## K2NiF4-type Ca2SiO4 (I4/mmm), +1% biaxial strain in the (100) plane
r2SCAN+D4 results
lowest q = 0 optical phonon frequency ν_opt (minus sign if imaginary): 199.0 cm^-1
average electronic part of the relative permittivity: 3.498
long-wavelength index of refraction (isotropic average): 1.870
experimental value: unstrained Ca2SiO4 (larnite): refractive index 1.715 (at 589 nm, single tabulated value)